Relaxed structures from a DFT study of the gas-phase protolysis WH2Cp2 + CH3CH2OH → WH(CH3CH2O)Cp2 + H2

They can include metastable forms and fragments. Learned potentials proposed many of the starting structures.

A free molecule (12 C, 16 H, 1 O and 1 W atoms, singlet), relaxed in ωB97X-D3(BJ):
30
pbc="F F F"
W -0.328 0.521 0.004
C 2.014 -3.145 -0.014
H 1.78 -3.457 -1.044
H 1.371 -3.726 0.667
H 3.066 -3.4 0.198
C 1.763 -1.652 0.161
H 2.039 -1.349 1.195
H 2.445 -1.082 -0.507
O 0.423 -1.36 -0.112
C -0.886 -0.495 2.082
H -0.521 -1.498 2.299
C -0.172 0.694 2.331
H 0.778 0.767 2.857
C -0.909 1.793 1.766
H -0.663 2.848 1.873
C -2.087 1.233 1.171
H -2.91 1.798 0.741
C -2.056 -0.203 1.339
H -2.817 -0.917 1.032
C -1.227 0.343 -2.105
H -1.993 -0.375 -2.391
C -1.43 1.666 -1.558
H -2.396 2.136 -1.394
C -0.153 2.291 -1.374
H 0.04 3.31 -1.048
C 0.833 1.355 -1.847
H 1.91 1.512 -1.849
C 0.169 0.199 -2.301
H 0.661 -0.719 -2.618
H 1.256 0.912 0.446

The reactants' complex (12 C, 18 H, 1 O and 1 W atoms, singlet), relaxed in ωB97X-D3(BJ):
32
pbc="F F F"
W 0.899 0.225 0.64
C 2.918 0.796 -0.225
H 3.805 1.008 0.369
C 2.001 1.762 -0.737
H 2.025 2.83 -0.532
C 1.032 1.097 -1.526
H 0.188 1.568 -2.025
C 1.316 -0.303 -1.529
H 0.78 -1.06 -2.098
C 2.501 -0.484 -0.733
H 3.025 -1.426 -0.586
C -0.698 -0.63 2.12
H -1.754 -0.373 2.064
C -0.065 -1.688 1.398
H -0.567 -2.416 0.765
C 1.328 -1.653 1.754
H 2.081 -2.368 1.43
C 1.546 -0.562 2.667
H 2.478 -0.298 3.162
C 0.276 0.051 2.887
H 0.092 0.916 3.52
H 0.816 1.776 1.332
H -0.643 0.793 0.182
C -3.01 0.828 -2.061
H -3.989 1.336 -2.063
H -2.708 0.652 -3.106
H -2.278 1.506 -1.594
C -3.084 -0.49 -1.301
H -3.387 -0.301 -0.251
H -3.855 -1.142 -1.744
O -1.87 -1.223 -1.346
H -1.205 -0.727 -0.833
